Calculated properties

L21 Pd$_{2}$HfIn was studied in r²SCAN, corrected for spin-orbit coupling, where its formation energy equals -0.73 eV per atom.